First-principles data

Calculations on the reaction Hf(NMe2)4 → HfC8H24N4(H)* (in which the surface's O-H bond parts, with what it took from the surface in brackets; Hf(NMe2)4 = tetrakis(dimethylamido)hafnium) at a full inhibitor layer of butylamine (bound by BuNH2 + OH* → C4H10N* + H2O; 4.2 per nm²), less one molecule per cell, on amorphous HfO2 surface bearing 6.7 OH groups per nm² (slab cell with a surface area of 1.19 nm²) with optB88-vdW//r²SCAN+rVV10 (remark: not checked against measurements; one patch of a glass that a learned potential made; the top may be a constrained point on the way into the layer) yield an apparent barrier (transition state vs. separated reactants) of -0.30 eV and a change in transition-state energy on inhibition, inhibited minus uninhibited, most favourable site on each surface of 1.98 eV.